Crystal	Space group	System	Functional	Remark	Result
cubic hafnium nitride (HfN)	Fm-3m	Fe at an interstitial site (Feᵢ)	optB86b-vdW on r2SCAN geometries	not checked against measurements; it pushes an atom of N off its site	dissolution energy of Fe, referenced to bulk Fe 6.93 eV
F on O's site in amorphous In-Ga-Zn oxide (In:Ga:Zn = 4:1:1)	-	mean over sites	HISS	a learned potential made the glass; not checked against measurements; a lower hop is often missed; one hop doesn't show how mobile it is	lowest F hopping barrier, q = +1 1.71 eV
a-In-Zn-O (cation ratio In:Zn = 1:2)	-	In atom (bonded to 4 O and 1 H; to 4 O without the defect; 1.86 Å from the defect) at an O vacancy holding two H (charge +2; as one H on metal and a hydroxyl; the missing O was bonded to 1 In and 3 Zn; nearest metals Zn at 1.7 Å, In at 1.9 Å, Zn at 2.2 Å, Zn at 2.7 Å and In at 3.3 Å)	r²SCAN	not checked against measurements; a learned potential made the glass; without the cell's charged background, about 0.2 eV higher per unit of positive charge; with the core hole its sign may differ	initial-state indium 1s core-electron binding energy minus its mean value in the film without defects 0.72 eV; initial-state contribution to the In 1s binding energy shift, referenced to the same atom with no defect present 0.33 eV
a 4-layer stack of GaSe in AbbA BccB CaaC BccB stacking	-	sites lettered from the bottom, anions in capitals	HSE06 on r2SCAN+rVV10 geometries	not checked against measurements	theoretical E_gap 2.12 eV